Simulation summary

| compound | space group | system | functional | computed energy of the lowest unoccupied state relative to the highest occupied state [eV] |
|---|---|---|---|---|
| InAl2As2Sb | P3m1 | Se substituting for As (site 3 of 4), 1 in 12 | HSE06 | 0.000 |